DFT results

When a sheet of Ga6Te2SSe3 is calculated with GGA-PBEsol (remark: doubtful: the cell and its end members may not have kept one structure), the energy of mixing from Ga2TeSe and Ga2SSe as such sheets is -10.07 meV/atom.